Simulation summary

lead telluride (PbTe) (P63/mmc), -1.2% biaxial strain in the (11-20) plane; HSE06; computed lowest direct bandgap: 0.411 eV; vs experimental value: unstrained PbTe (rocksalt, Fm-3m): smallest direct gap 0.32 eV (300 K, direct)
SrCaTiPtO6 (I-4); MACE-MPA-0 (machine-learned potential); maximum phonon frequency at Γ (simulation cell): 727.5 cm-1
ordered In0.25Al0.75As0.75Sb0.25 (P3m1); BEEF-vdW; θD from the mean sound velocity: 301.9 K
Pd4Ni (I4/mmm); HSE06; magnetization M: 0.5 μB/atom
CuGa2PSe2 (I-4m2); r2SCAN; harmonic mean of the directional hole effective masses: 0.246 mₑ
Ba2Au4ZnGaIn2 (C222), -1% biaxial strain in the (001) plane; r2SCAN (remark: without LO-TO splitting); maximum zone-center phonon frequency (no LO-TO splitting): 154 cm-1
Cu2Si (Cmcm); PET-MAD-S 1.6 (machine-learned potential); lowest optical-branch frequency at the BZ center (negative for an imaginary mode): 67.90 cm-1
intermetallic TiCo2In (Fm-3m), on the lattice of HfCo2In; PBEsol; lowest optical-branch frequency at the BZ center (negative for an imaginary mode): 166.3 cm-1